[rev-vdW-DF2] amorphous SiO2 with a surface OH density of 4.1 nm⁻², band of the rock of CH2 bonded to two C (mixed with the skeletal bend at CH2 bonded to two C; the lower in wavenumber of 2 such; one mode per cell) at the reacting site after the step O-H* + SiMe3(NC4H8) → O-SiMe2(NC4H8)* + CH4, cell area 1.5 nm² (remark: not checked against measurements; one small patch, and a learned potential made the glass; the product may have lower forms): per-cell infrared absorption intensity for light polarized normal to the surface = 0.1 km/mol